Crystal	Space group	lab value	Method	Phonon-limited resistivity at 300 K [μΩ cm]
ZrRu3C	Pm-3m	-	r2SCAN	11.5
CHf2In MAX phase	-	resistivity = 55 μΩ cm (211 MAX phase, 300 K)	r2SCAN	12.5
CdNa2Pb	#216	-	r2SCAN	22.4
ε-Au3In	-	-	PBEsol	9.2